{"formula": "amorphous Ga-Zn oxide (Ga:Zn = 2:1)", "case": "Ga atom (bonded to 5 O; 3.51 Å from the defect) at an O vacancy holding two H (charge +2; as one H on metal and a hydroxyl; the missing O was bonded to 2 Ga and 1 Zn; nearest metals Ga at 1.7 Å, Zn at 2.0 Å, Ga at 2.5 Å, Zn at 2.9 Å and Ga at 3.1 Å)", "xc": "LAK on r²SCAN geometries", "remark": "such values missed their lab check; a learned potential made the glass; includes a lasting rearrangement of the glass", "C_Q(⁷¹Ga) [MHz]": -13.4}
{"formula": "HF-induced splitting of Zr(OH)2F-OZr(OH)3 (ZrO2 model cluster) at its Zr–O bond with H3O⁺ as co-reactant under aqueous conditions", "case": "3 further explicit waters, etchant at 1 mol/L, its parts already together, a path on which the metal first binds the new group", "xc": "LC-ωPBE-D3(BJ)/SMD//B3LYP-D4", "remark": "this method missed its lab check; the metal has fewer neighbors than in many solids, so may react far more easily than its film; the metal may hold too few waters; ωB97M-V's barriers on metals are below measured ones; forms with a further bridge, which can be much lower, were left out", "common logarithm of the transition-state theory (TST) rate per bond per second with 1 molar pre-associated etchant at 25 °C": 3.5}
{"formula": "reaction of H3O⁺(aq) with the SiO2 model cluster Si(OH)F2-OSiH3 that hydrolyzes the Si–O bond", "case": "6 further explicit waters, etchant at 1 mol/L, associative path", "xc": "ωB97M-V/C-PCM//B3LYP-D4", "remark": "this method missed its lab check; the change with temperature is unreliable; probably too high, as the hydronium must stay beside the bond", "log10 k (Eyring, per bond, k in s⁻¹, 80 °C, 1 M etchant)": -0.9, "log10 k (Eyring, per bond, k in s⁻¹, 160 °C, 1 M etchant)": -0.5}
{"formula": "quartz (SiO2)", "sg": "P3221", "case": "Al–S defect pair (Al_Si–S_O), charge +2, spin 1/2, about C1 symmetry, nucleus: O with 2 Si at 1.62 to 1.63 Å, 2.85 Å from the atom with the most spin", "xc": "r²SCAN on HSE06 geometries", "remark": "in a test radical the isotropic part was over 25% off the all-electron value", "Fermi contact hyperfine coupling a_iso of ¹⁷O [MHz]": -15.1, "uniaxial hyperfine constant b of the oxygen-17 nucleus (A∥ = a + 2b) [MHz]": -5.10}
{"formula": "Si dangling bond backed by three C near the nitrided SiO2/4H-SiC interface on the polar faces", "case": "0.7 Å into the 4H-SiC from interface 1, the Si face, (0001), of 4H-SiC against nitrided SiO2, total charge 0, reaction: Si-H + HF → Si-F + H2", "xc": "HISS + transition-state theory with a kT/h prefactor", "remark": "one path at one site in one model; the products have a lower arrangement; not checked against measurements", "decadic logarithm of the ZPVE-corrected rate constant of the reverse reaction in s⁻¹ at 125 °C": -22.1, "decadic logarithm of the ZPVE-corrected rate constant of the reverse reaction in s⁻¹ at 400 °C": -7.5}
{"formula": "In-Ga-Zn oxide (amorphous, 2:1:3 metal atomic ratio)", "case": "O atom (of a hydroxyl; neighbours Ga at 2.02 Å (which has 6 O), Zn at 2.08 Å (4 O); H at 0.987 Å; 0.99 Å from the defect) at interstitial H (charge +1; as a hydroxyl; nearest metals Zn at 2.3 Å, Ga at 2.5 Å, Ga at 2.6 Å, In at 2.6 Å and In at 2.9 Å), 1 eV broadening, energy scale calibrated to ZnO's measured peak", "xc": "r²SCAN with half a core hole", "remark": "such values missed their lab check; a learned potential made the glass", "oxygen K-edge photoabsorption onset (defined by σ reaching 0.25 Mb) [eV]": 533.68, "absorption-weighted mean photon energy ⟨E⟩ at the O K edge from 528 to 548 eV [eV]": 539.90, "photon energy of the 1st of 2 absorption maxima at the oxygen K edge [eV]": 536.1, "energy position of oxygen K-edge XANES peak 2 of 2 [eV]": 541.0}
{"formula": "gas-phase addition reaction of MoOCl3 with SiH2Cl2 giving Mo(SiH2ClO)Cl4", "xc": "transition-state theory with Eckart tunneling on PW6B95-D3(BJ)//ωB97X-D3(BJ)", "remark": "not checked against measurements; may be far slower at low pressure", "log10 of the bimolecular rate constant in cm³/(molecule·s) at 100 °C (high-pressure limit)": -22.8, "log10 of the bimolecular rate constant in cm³/(molecule·s) at 200 °C (high-pressure limit)": -21.3, "log10 of the bimolecular rate constant in cm³/(molecule·s) at 300 °C (high-pressure limit)": -20.3, "log10 of the bimolecular rate constant in cm³/(molecule·s) at 400 °C (high-pressure limit)": -19.6}
{"formula": "substrate-free ZrO2 film with a thickness of 8 cation layers, cut parallel to the (101) plane of the polar Pca21 crystal", "case": "polar axis c, with 3 × (O replaced by NH) on each face per 37 Å² cell", "xc": "HSE06 on r²SCAN+rVV10 geometries", "remark": "not checked against measurements; it may have no barrier to the lower form; sensitive to the arrangement of H; only metastable", "vacuum level of the positively polarized surface relative to the negatively polarized surface [eV]": -1.68}
{"formula": "Mg diffusion along the (11-22)[1-100] symmetric tilt grain boundary in hcp Ru", "xc": "r²SCAN", "remark": "this method missed its lab check", "diffusion activation energy along [1-100], including any defect formation [eV]": 4.17, "diffusion activation energy along [11-2-3], including any defect formation [eV]": 3.64, "activation energy in the easiest direction minus the bulk value [eV]": -1.26, "minimum Qgb plus segregation energy, relative to lattice diffusion [eV]": -1.73}
{"formula": "AlN(10-10), with one NH2 on each top Al and one H on each top N", "case": "Cl atom (in Cl3Si; bonded to Si; Cl-Si 2.21 Å) of the adsorbed product of the step N-H* + SiCl4 → N-SiCl3* + HCl, coverage 1.08 per nm²", "xc": "r²SCAN on r²SCAN+rVV10 geometries", "remark": "the product may have lower forms", "ground-state partial charge on Cl from Bader analysis [e]": -0.77, "net Bader charge of the core-ionized chlorine atom, core-hole charge included [e]": 0.01, "number of electrons gained by the adsorbate on core-hole formation from Bader analysis, which overestimates the charge transfer": 0.14}
{"formula": "atomic I coadsorbed with a pre-existing CH3O adlayer (7.8 nm⁻²) on Si-terminated NbSi2(10-12)", "case": "1.53 nm² cell", "xc": "optB88-vdW//rev-vdW-DF2", "remark": "the same calculation in rev-vdW-DF2 missed its lab check on clean surfaces; the surface itself rearranges", "surface binding energy of the adsorbate, Eb (negative if bound) [eV]": -1.86, "change in E_ads with respect to the pristine surface (positive = less strongly bound) [eV]": 0.91}
{"formula": "ferroelectric LiNbO3", "case": "Gd-for-Li substitution (Gd_Li)", "xc": "r²SCAN", "Bader charge of the Gd atom in charge state +2 [e]": 2.18}
{"formula": "Si dangling bond with three N back-bonds plus an added S atom near the interface between SiO2 and Si3N4", "case": "6.8 Å into the amorphous Si3N4 from interface 1", "xc": "HSE", "remark": "one site in one model; a metastable level; the glass itself may hold the carrier; a lower structure may be missing; the passivant also bonds to other atoms; the passivant doesn't stay bonded at the defect; the defect moves or rebonds away from this site; its rebonding leaves an atom further out short of a bond; this method missed its lab check", "+3/+2 trap level above the valence band edge of amorphous Si3N4 [eV]": 0.93}
{"formula": "stibnite (Sb2S3)", "case": "C-for-S substitution (C_S), on the 4c site with 3 Sb neighbours at a mean 2.72 Å", "xc": "HSE", "(2+/0) thermodynamic transition level above the valence band edge [eV]": 0.93, "(2+/0) thermodynamic transition level below the conduction band edge [eV]": 0.91, "(0/2-) thermodynamic transition level above the valence band edge [eV]": 0.97, "(0/2-) thermodynamic transition level below the conduction band edge [eV]": 0.86}
{"formula": "amorphous InGaZnO4 surface carrying 6.9 × 10¹⁴ OH/cm²", "case": "band of the antisymmetric Si-C stretch of CH3 bonded to Si (mixed with the rock of CH3 bonded to Si; skeletal bend at Si bonded to two C, N and O; one mode per cell) at the reacting site before the step O-H* + O-SiMe2(NMe2)* → (O)2SiMe2* + HNMe2 (earlier: SiMe2(NMe2)2 binds at O-H and loses NMe2 as HNMe2), 1.2 nm² cell", "xc": "GGA-PBEsol", "remark": "such values missed their lab check in r2SCAN+rVV10; one small patch, and a learned potential made the glass", "vibrational frequency in the harmonic approximation [1/cm]": 780}
{"formula": "first intermediate, acid hydrolysis (H3O⁺, aq.) of the Si-N bond of SiF3-NHSi(NH2)3, silicon nitride cluster", "case": "3 further explicit waters, etchant at 1 mol/L, associative path; at this point: adduct", "xc": "B3LYP-D4/C-PCM", "Si–N distance to the leaving group [angstrom]": 1.728, "new-bond length d(Si–O) [angstrom]": 1.724, "angle of the new bond relative to the bond to the leaving group [°]": 123}
{"formula": "Ta2AlC", "sg": "P63/mmc", "case": "Na interstitial migration", "xc": "PBEsol on r²SCAN geometries", "remark": "not checked against measurements", "migration energy in the (001) plane [eV]": 0.18, "upper bound on the barrier to 3D long-range migration, Em [eV]": 8.56, "highest saddle-point energy along the Na diffusion path relative to bulk Na [eV]": 4.91}
{"formula": "ordered In0.25Al0.75P", "sg": "P-43m", "case": "Rh-for-In substitution (Rh_In), an ordered alloy", "xc": "HSE", "remark": "less sure for a partly filled d or f shell; a charge may not be stable; the host's gap may be too narrow", "(2+/+) thermodynamic transition level above the valence band edge [eV]": 0.16, "(2+/+) thermodynamic transition level below the conduction band edge [eV]": 2.24, "(-/2-) thermodynamic transition level above the valence band edge [eV]": 2.31, "(-/2-) thermodynamic transition level below the conduction band edge [eV]": 0.09}
{"formula": "bilayer of a-Al2O3 on top of a-SiO2", "case": "O atom (bonded to 3 Al at 1.78 to 1.84 Å; 2.5 Å from the defect's centre; 5.3 Å into the amorphous Al2O3 from the interface) at an O vacancy (charge 0; 5.2 Å into the amorphous Al2O3 from the interface) in a stack", "xc": "HSE06 ΔSCF", "remark": "atoms' shifts narrowly missed their lab check; one small model of the interface", "ΔEB(O 1s) referenced to the average line position inside the a-Al2O3 layer without the defect [eV]": -0.18}
{"formula": "(2×1)-reconstructed Si(100) surface with each dimer atom capped by one Cl", "case": "surface Si atom (bonded to 3 Si, and to O of the adsorbate; 1.9 Å below the adsorbate-free surface's top heavy atom) beside reacted BuPO3H2 (bonded to the surface, from which Cl came loose), coverage 0.42 per nm²", "xc": "PBEsol ΔSCF on r²SCAN+rVV10 geometries", "remark": "its lab check passed, but had no case like this; other products may be lower", "Si 2p3/2 binding energy (referenced to the vacuum level of the adsorbate-free surface, calibrated to one measured line) [eV]": 106.15, "Si 2p3/2 BE shift from the substrate signal [eV]": 1.14}
{"formula": "Ta2C", "sg": "P-3m1", "case": "Y solute, rich limits set by the pure elements or spontaneous vacancies, ignoring other compounds", "xc": "RPBE on r²SCAN geometries", "remark": "the same calculation in r2SCAN missed its lab check", "equilibrium activation energy Q for diffusion via Ta vacancies in the Ta-rich limit, measured from its lowest-energy site [eV]": 8.13, "equilibrium activation energy Q for diffusion via Ta vacancies in the C-rich limit, measured from its lowest-energy site [eV]": 7.14}
{"formula": "CH2CCH2* → CH2CCH* + H* step on the (001) face of Al/Cu-terminated η2-CuAl, indexed with b < c < a", "xc": "optB88-vdW//rev-vdW-DF2", "remark": "the same calculation in rev-vdW-DF2 missed its lab check", "reaction barrier measured from the adsorbed reactant [eV]": 1.69, "apparent activation barrier, referenced to the gas-phase reactant [eV]": -0.79}
{"formula": "amorphous InGaO_x (In/Ga = 1/5)", "case": "In atom (bonded to 6 O; 2.55 Å from the defect) at interstitial H (charge -1; as a hydroxyl; nearest metals In at 2.5 Å, Ga at 2.6 Å, Ga at 2.6 Å, In at 3.0 Å and Ga at 3.2 Å)", "xc": "LAK on r²SCAN geometries", "remark": "such values missed their lab check, which had only other elements; a learned potential made the glass; metals trap two of the electrons, and in HSE06 such forms are almost never as stable as charge +1", "C_Q (e²qQ/h) of ¹¹⁵In [MHz]": 176}
{"formula": "a Ga vacancy near the interface of pseudomorphic Al0.25Ga0.75N on GaN(0001)", "case": "1.0 Å into the Al0.25Ga0.75N from interface 2, the N face, (000-1), of GaN against Al0.25Ga0.75N, at a site bonded to 4 N", "xc": "r²SCAN", "remark": "one site in one model; a broken-symmetry spin state; the same calculation in HSE06 missed its lab check", "defect effective U parameter centered on charge state 0 [eV]": 0.92}
{"formula": "monoclinic HfO2", "sg": "P21/c", "case": "Lu–W defect pair (Lu_Hf–W_Hf), charge -1, spin 1, about C1 symmetry, nucleus: Hf with 7 O at 2.04 to 2.24 Å, 3.41 Å from the atom with the most spin", "xc": "HSE", "remark": "hardly checked against measurements for such a metal; the isotropic part lacks core polarization", "hafnium-177 hyperfine interaction tensor eigenvalue closest to zero [MHz]": 7.85, "¹⁷⁷Hf HFC principal value Aii (second largest in magnitude) [MHz]": 8.31, "largest-magnitude principal value of the ¹⁷⁷Hf hyperfine tensor [MHz]": 8.87}
{"formula": "clean GaN(11-20) surface", "case": "neutral P atom on N's site, 1.14 nm² cell", "xc": "ωB97M-V//r²SCAN+rVV10", "remark": "r2SCAN+rVV10 missed its lab check", "E_seg (atomic layer 5 → 1, negative = favorable) [eV]": -2.67, "segregation energy E(atomic layer 2) − E(atomic layer 5) [eV]": -0.37, "segregation energy from the fifth to the third atomic layer (negative if favorable) [eV]": -0.25, "E_seg, L5 → L4 (negative if favorable) [eV]": -0.05}
{"formula": "WS2", "sg": "P63/mmc", "case": "brittle cleavage parallel to the (0001) crystallographic plane, 2H polytype", "xc": "r²SCAN+rVV10", "remark": "this method missed its lab check; leaves out plastic flow and lattice trapping", "K_Ic (Griffith) [MPa m^0.5]": 0.143}
{"formula": "nitrided SiO2 on Si0.75Ge0.25(110) pseudomorphic to Si", "case": "Si atom (bonded to 1 O at 1.64 Å and 3 Si at 2.35 to 2.37 Å; bonded to the added O; 1.1 Å into the Si0.75Ge0.25 from the interface) at an N dangling bond (backed by two Si) with O in place of the N (charge 0; 0.1 Å into the amorphous SiO2 from the interface) in a stack", "xc": "r²SCAN ΔSCF on HSE06 geometries", "remark": "atoms' shifts narrowly missed their lab check; one small model of the interface; the frozen core made Si's shifts 12% too large in test molecules", "Si 2p binding energy minus its average over interior sites of the Si0.75Ge0.25 without the defect [eV]": 0.74}
{"formula": "the reactant complex of the gas-phase protolysis Si(CH3)2(N(CH3)2)(OH) + H2O → Si(CH3)(N(CH3)2)(OH)2 + CH4", "case": "singlet", "xc": "ωB97X-D3(BJ)", "Si–C separation for the bond that undergoes scission in the reaction [angstrom]": 1.86, "silicon-carbon bond order from Mayer analysis for the bond that the reaction breaks": 1.15, "H–O separation for the bond that undergoes scission in the reaction [angstrom]": 0.99, "hydrogen-oxygen bond order from Mayer analysis for the bond that the reaction breaks": 0.97, "Si–O distance (bond formed in the reaction) [angstrom]": 3.26, "Mayer bond index of the Si-O bond that the reaction creates": 0.02}
{"formula": "the reaction HCHO* → CH2* + O* on Ir(111) precovered with 1.9 (EtCp) per nm²", "case": "1.61 nm² cell", "xc": "optB88-vdW//rev-vdW-DF2", "remark": "the same calculation in rev-vdW-DF2 missed its lab check on clean surfaces' barriers; an adsorbed state may be short-lived", "reverse barrier referenced to the products adsorbed separately [eV]": 1.11}
{"formula": "a Si vacancy near the interface of HfO2 on Si(001)", "case": "8.5 Å into the Si from interface 2, the lower (001) face of Si against HfO2, at a site bonded to 4 Si, Fermi level at the VBM of Si, against Si", "xc": "r²SCAN", "remark": "one site in one model; a nearby site is lower; a lower state of another sort isn't counted; not checked against measurements", "defect formation energy E_f for q = +2 [eV]": 4.23, "defect formation energy E_f for q = +1 [eV]": 3.86, "defect formation energy E_f for q = -2 [eV]": 5.21}
{"formula": "oxidative addition reaction Cu(acac)(g) + CH3CH2I(g) → Cu(C2H5)(acac)I(g)", "case": "acac: acetylacetonate", "xc": "ωB97X-D3(BJ)", "C···I distance for the cleaved bond in the product [angstrom]": 2.96, "Mayer bond index for the cleaved C-I bond in the product": 0.18, "length of the new copper–carbon bond in the reaction product [angstrom]": 1.97, "BO_Mayer(Cu–C) of the new bond in the product": 0.79, "length of the new copper–iodine bond in the reaction product [angstrom]": 2.42, "BO_Mayer(Cu–I) of the new bond in the product": 0.93}